Calculated properties

crystal, space group, system, functional, remark, result, expt.
AgInOS, P21/c, -, evGW0@r2SCAN, -, strong optical absorption onset E_onset at 10 μm⁻¹ 2.801 eV; 589 nm reflectivity 21.47 %; n at 589 nm 2.676; absorption index k at 589 nm 0.342; n at 193 nm 2.139; absorption index k at 193 nm 1.586, -
Lu2Ge2O5, P-3m1, lattice parameters set to Sc2Ge2O5 values, DFT (r2SCAN), "doubtful: the k-mesh, or the interpolation on it, may be too coarse", strong optical absorption onset E_onset at 10 μm⁻¹ 2.574 eV, -
Ca4Al2Ge2AsP, Pm, lattice parameters set to Sr4Al2Ge2AsP values, hybrid DFT (HSE06), -, strong optical absorption onset E_onset at 10 μm⁻¹ 1.208 eV; 589 nm reflectivity 36.69 %; n at 589 nm 3.742; n at 193 nm 1.145; absorption index k at 193 nm 1.898, -
H4GeNCl3, R3, -, HSE06+D3, -, strong optical absorption onset E_onset at 10 μm⁻¹ 4.059 eV; 589 nm reflectivity 8.127 %; n at 589 nm 1.798; absorption index k at 589 nm 0.000; n at 193 nm 1.758; absorption index k at 193 nm 0.327, -
Rb2Na2Au2SbP, Pm, -, MVS, -, strong optical absorption onset E_onset at 10 μm⁻¹ 1.723 eV; 589 nm reflectivity 27.48 %; n at 589 nm 3.050; absorption index k at 589 nm 0.647; n at 193 nm 1.093; absorption index k at 193 nm 1.393, -
HgZn5S5Se, P3m1, -2.4% uniaxial strain along [0001], M11, -, strong optical absorption onset E_onset at 10 μm⁻¹ 6.975 eV; 589 nm reflectivity 10.65 %; n at 589 nm 1.969; absorption index k at 589 nm 0.000; n at 193 nm 2.287; absorption index k at 193 nm 0.000, -
TiSe2, Pbcn, on the lattice of PbSe2, DFT-PBEsol, -, strong optical absorption onset E_onset at 10 μm⁻¹ 0.877 eV; 589 nm reflectivity 41.13 %; n at 589 nm 3.190; n at 193 nm 1.370; absorption index k at 193 nm 0.898, unstrained TiSe2 (P-3m1): refractive index = 5.92
ordered Cd0.5Mg0.5Se, Pmmn, lattice parameters set to PbMgSe2 values, rev-vdW-DF2, doubtful, strong optical absorption onset E_onset at 10 μm⁻¹ 1.640 eV; absorption index k at 589 nm 1.363, -
N, C222_1, under 0.5 GPa pressure, r2SCAN+D4, -, strong optical absorption onset E_onset at 10 μm⁻¹ 8.846 eV; 589 nm reflectivity 2.930 %; n at 589 nm 1.413; absorption index k at 589 nm 0.000; n at 193 nm 1.548; absorption index k at 193 nm 0.000, "N2 (solid) at ambient pressure: refractive index = 1.22 (at 488 nm, 60 K)"
Sr2SH2, P-3m1, -, sX-LDA, -, strong optical absorption onset E_onset at 10 μm⁻¹ 3.704 eV; 589 nm reflectivity 12.22 %; n at 589 nm 2.075; absorption index k at 589 nm 0.000; n at 193 nm 2.240; absorption index k at 193 nm 1.169, -
LaScAl2O6, P-3m1, -, DFT-PBEsol, -, strong optical absorption onset E_onset at 10 μm⁻¹ 4.196 eV; 589 nm reflectivity 13.33 %; n at 589 nm 2.150; absorption index k at 589 nm 0.000; n at 193 nm 2.518; absorption index k at 193 nm 1.004, -
Sr2OTe, P4/nmm, under 4 GPa pressure, hybrid DFT (HSE06), -, strong optical absorption onset E_onset at 10 μm⁻¹ 3.905 eV; 589 nm reflectivity 15.41 %; n at 589 nm 2.292; absorption index k at 589 nm 0.000; n at 193 nm 2.487; absorption index k at 193 nm 1.310, -
O, P4_2/mnm, under 2 GPa pressure, sX-LDA, doubtful: the result may have an error that comes from the set-up or the analysis, strong optical absorption onset E_onset at 10 μm⁻¹ 9.781 eV; 589 nm reflectivity 2.498 %; n at 589 nm 1.375; n at 193 nm 1.445, O2 (solid) at ambient pressure: refractive index = 1.25 (4 K)
Na2AlH5, P4/mmm, "+3.6% biaxial strain in the (110) plane, other dimensions held", DD-PBE0, -, strong optical absorption onset E_onset at 10 μm⁻¹ 7.007 eV; 589 nm reflectivity 5.423 %; n at 589 nm 1.607; absorption index k at 589 nm 0.000; n at 193 nm 2.022; absorption index k at 193 nm 0.026, -
zircon-type ScVO4, I4_1/amd, under uniaxial strain of -3.6% in the [001] direction, r2SCANh, -, strong optical absorption onset E_onset at 10 μm⁻¹ 4.915 eV; 589 nm reflectivity 14.44 %; n at 589 nm 2.226; absorption index k at 589 nm 0.000; n at 193 nm 2.518; absorption index k at 193 nm 0.940, -
Mg4ZnHgAs4, P3m1, "[0001] axis strained by -4.5%, remaining dimensions unchanged", hybrid DFT (HSE06), -, strong optical absorption onset E_onset at 10 μm⁻¹ 2.021 eV; 589 nm reflectivity 38.00 %; n at 589 nm 4.123; absorption index k at 589 nm 0.594; n at 193 nm 1.379; absorption index k at 193 nm 2.674, -
Cd2Pb2SeTe3, Amm2, -, DFT-PBEsol, -, strong optical absorption onset E_onset at 10 μm⁻¹ 1.655 eV; 589 nm reflectivity 37.68 %; n at 589 nm 3.635; absorption index k at 589 nm 1.360; n at 193 nm 1.162; absorption index k at 193 nm 1.778, -
SrMg2Te3, P-3m1, -, hybrid DFT (HSE06), -, strong optical absorption onset E_onset at 10 μm⁻¹ 3.189 eV; 589 nm reflectivity 23.48 %; n at 589 nm 2.880; absorption index k at 589 nm 0.000; n at 193 nm 1.702; absorption index k at 193 nm 2.460, -
Lu3FeO6, Cmc2_1, lattice parameters set to La3FeO6 values, hybrid DFT (HSE06), "doubtful: a control may not isolate what it is meant to, or may not be quite as described", strong optical absorption onset E_onset at 10 μm⁻¹ 5.075 eV, -
Hf2ZrPbO8, P-42m, -, TPSS, -, strong optical absorption onset E_onset at 10 μm⁻¹ 2.591 eV; 589 nm reflectivity 21.81 %; n at 589 nm 2.752; absorption index k at 589 nm 0.008; n at 193 nm 2.433; absorption index k at 193 nm 0.994, -
CsCaSbCl6, P312, "+1% biaxial strain in the (0001) plane, other dimensions held", DFT-PBEsol, -, strong optical absorption onset E_onset at 10 μm⁻¹ 3.564 eV; 589 nm reflectivity 10.92 %; n at 589 nm 1.987; absorption index k at 589 nm 0.000; n at 193 nm 1.114; absorption index k at 193 nm 0.189, -
Pb2ScNbO6, C2/m, -, M06-SX, -, strong optical absorption onset E_onset at 10 μm⁻¹ 4.466 eV; 589 nm reflectivity 18.30 %; n at 589 nm 2.495; absorption index k at 589 nm 0.000; n at 193 nm 2.527; absorption index k at 193 nm 1.596, -
Ag6Si2O7, P2/c, under uniaxial strain of -1.5% in the [010] direction, GW (G0W0 from PBEsol), -, strong optical absorption onset E_onset at 10 μm⁻¹ 2.590 eV; 589 nm reflectivity 17.86 %; n at 589 nm 2.453; absorption index k at 589 nm 0.147; n at 193 nm 2.009; absorption index k at 193 nm 0.841, -
Ca4HfPtO8, P2/m, -, v2-sregTM, -, strong optical absorption onset E_onset at 10 μm⁻¹ 3.500 eV; 589 nm reflectivity 15.83 %; n at 589 nm 2.321; absorption index k at 589 nm 0.024; n at 193 nm 2.152; absorption index k at 193 nm 0.992, -
H4MnO2F2, C2/m, lattice parameters set to H4CuO2F2 values, MS-PBEl, -, strong optical absorption onset E_onset at 10 μm⁻¹ 7.083 eV; 589 nm reflectivity 4.559 %; n at 589 nm 1.543; absorption index k at 589 nm 0.000; n at 193 nm 1.728; absorption index k at 193 nm 0.079, -
Zn3Al2S5Se, R3, (0001) in-plane biaxial strain of +3%, DFT (r2SCAN), -, strong optical absorption onset E_onset at 10 μm⁻¹ 3.922 eV; 589 nm reflectivity 17.29 %; n at 589 nm 2.423; absorption index k at 589 nm 0.000; n at 193 nm 2.409; absorption index k at 193 nm 1.593, -
InWN3, Pmc2_1, (001) in-plane biaxial strain of +2%, DFT-PBEsol, -, strong optical absorption onset E_onset at 10 μm⁻¹ 1.810 eV; 589 nm reflectivity 44.59 %; n at 589 nm 4.772; absorption index k at 589 nm 1.065; n at 193 nm 1.990; absorption index k at 193 nm 1.903, -
CsKSe, P4/nmm, -, M08-HX, -, strong optical absorption onset E_onset at 10 μm⁻¹ 5.080 eV; 589 nm reflectivity 8.503 %; n at 589 nm 1.823; absorption index k at 589 nm 0.000; n at 193 nm 2.530; absorption index k at 193 nm 1.362, -
Ba2P2O7, C2/m, -, hybrid DFT (HSE06), -, strong optical absorption onset E_onset at 10 μm⁻¹ 7.838 eV; 589 nm reflectivity 5.473 %; n at 589 nm 1.611; absorption index k at 589 nm 0.000; n at 193 nm 1.774; absorption index k at 193 nm 0.000, -
CaHF, F-43m, -, hybrid DFT (HSE06), -, strong optical absorption onset E_onset at 10 μm⁻¹ 6.567 eV; 589 nm reflectivity 5.342 %; n at 589 nm 1.601; absorption index k at 589 nm 0.000; n at 193 nm 2.186; absorption index k at 193 nm 0.009, -
Hg3BeS2Se2, Cmm2, -, DFT (r2SCAN), -, strong optical absorption onset E_onset at 10 μm⁻¹ 2.068 eV; 589 nm reflectivity 30.79 %; n at 589 nm 3.410; n at 193 nm 1.972; absorption index k at 193 nm 1.441, -
MgAl2SnO6, P-3m1, -, r2SCANh, -, strong optical absorption onset E_onset at 10 μm⁻¹ 6.255 eV; 589 nm reflectivity 7.549 %; n at 589 nm 1.757; absorption index k at 589 nm 0.037; n at 193 nm 1.979; absorption index k at 193 nm 0.191, -